crystal	space group	system	functional	remark	result
AlAgSTe	Cc	-	HSE06	-	mean distance from Ag to its 4 nearest neighbours 2.702 Å
Ga₃AlAg₄Se₈	P1	-	PBEsol	-	formation energy -0.45 eV/atom
AgLa₃SiSe₇	P6₃	S_Se center (site 1 of 3), 1 in 28	CAM-B3LYP	-	computed widest gap near the Fermi level 5.381 eV; computed gap between filled and empty levels 5.381 eV
LN-type ZnSnO3	-	Re-for-Sn substitution, site fraction 1/8	MACE-MPA-0 (machine-learned potential)	-	substitution energy 1.72 eV
C14 Be2W	P63/mmc	neutral Be vacancy (site 2 of 2), 36-atom cell	PBEsol	-	density of states within about 0.4 eV of the Fermi level 0.279 states/eV per atom
Hg3STe2	Cmc21	(100) surface, 6.7 Å film	LDA	-	ionization potential 5.57 eV
PtRu	P4/nmm	(110) face, 5.7 Å film	HSE06	-	work function 5.16 eV
AlScN₂	P3m1	(112̄0) face, 5.0 Å film	r2SCAN	-	mean distance to the nearest neighbour 1.912 Å; distance between the film's outermost nuclei 3.563 Å; shortest distance between two atoms 1.803 Å
TaMoVO₆	P4̄2₁m	(001) face, 17.1 Å film	r2SCAN	-	surface energy 2.36 J/m2
monoclinic magnesium tungsten oxide	-	Er_W center, 1 in 4	PBEsol	-	lattice constant a 4.714 Å; lattice constant b 5.721 Å; lattice constant c 5.031 Å; mean distance from the doped site to its 6 nearest neighbours 2.114 Å; change in volume per atom 3.389 %
Co2ZnSn4	R-3m	neutral Zn-on-Co antisite, 28-atom cell, from the pure elements	MACE-MPA-0 (machine-learned potential)	-	formation energy 0.49 eV
HgCuAgGeTe₄	I4̄	Ga_Ge center, 1 in 4	optPBE-vdW	-	computed gap between filled and empty levels 0.000 eV
SnV	I4/mmm	(101) face, 12.4 Å film	BEEF-vdW	-	density of states within about 0.2 eV of the Fermi level 0.817 states/eV per atom
CoRh	P3̄m1	(101̄0) face, 4.5 Å film	r2SCAN	doubtful: this method may have relaxed the cell to another structure than the given one	surface energy 2.40 J/m2
InGa4P3As2	Imm2	-	PBEsol	-	hole mass (harmonic mean over directions) 0.139 m_e
CsNa2TaS4	I-42m	(100) surface, 7.2 Å film	HSE06	-	mean distance to the nearest neighbour 2.526 Å; distance between the film's outermost nuclei 6.364 Å; shortest distance between two atoms 2.239 Å